Experiment gives InTe (I4/mcm) a hole mass of 0.26 m_e (tetragonal). At the HSE06 + SOC level, tetragonal InTe (space group I4/mcm) shows a hole effective mass along the heaviest direction of 1.8 m_e, an effective hole mass for density of states calculations of 0.44 m_e and a valence-band effective DOS at room temperature of 7.4e+18 cm⁻³.
According to HSE06 + SOC, Hg2CdTeSe2 (space group Cmc21) has a hole effective mass along the heaviest direction of 0.98 m_e, an effective hole mass for density of states calculations of 0.67 m_e and a valence-band effective DOS at room temperature of 1.4e+19 cm⁻³.
According to hybrid DFT (HSE06), orthorhombic perovskite CaIrO3 has a hole effective mass along the heaviest direction of 2.0 m_e, an effective hole mass for density of states calculations of 4.3 m_e and a valence-band effective DOS at room temperature of 2.2e+20 cm⁻³.
At the HSE06 + SOC level, CaAs (space group P-62m) shows a hole effective mass along the heaviest direction of 0.54 m_e, an effective hole mass for density of states calculations of 0.45 m_e and a valence-band effective DOS at room temperature of 7.7e+18 cm⁻³.
According to HSE06 + SOC, SrMg2Bi2 (space group P-3m1) has a hole effective mass along the heaviest direction of 0.32 m_e, an effective hole mass for density of states calculations of 0.38 m_e and a valence-band effective DOS at room temperature of 5.9e+18 cm⁻³.
According to HSE06 + SOC, alpha-PbO2 (space group Pbcn) has a hole effective mass along the heaviest direction of 20 m_e, an effective hole mass for density of states calculations of 2.1 m_e and a valence-band effective DOS at room temperature of 7.7e+19 cm⁻³.
According to HSE06 + SOC, BiPd2O4 (space group P-1) has a hole effective mass along the heaviest direction of 19 m_e, an effective hole mass for density of states calculations of 4.2 m_e and a valence-band effective DOS at room temperature of 2.2e+20 cm⁻³.